DFT results

Compound  Symmetry  Theory  Bulk modulus K [GPa]
Ca3MgTe4  R-3m  r2SCAN+rVV10  44
Ta2Fe3AlSb  Pnma  DFT-r2SCAN  208
orthorhombic NaBeN (sodium beryllium nitride)  #64  DFT-r2SCAN  81
Cs7Zn12InSe16  P1  r2SCAN+rVV10  28
tetragonal ZnAl₂GeP₄  #82  DFT-r2SCAN  88
tetragonal LiCuFe₄O₈ (lithium copper iron oxide)  #96  r2SCAN+U  172
La2MgTiO6  P21/c  DFT-PBEsol  155
triclinic PtAl₇F₂₄ (platinum aluminum fluoride)  #2  DFT-r2SCAN  84
InGaAs2  Pna21  r2SCAN+rVV10  67
CrGeTe2  P4/mmm  r2SCAN+rVV10  61
triclinic Al₃VO₆ (aluminum vanadium oxide)  #1  r2SCAN+U  244
trigonal Li₄CaO (lithium calcium oxide)  #156  DFT-r2SCAN  20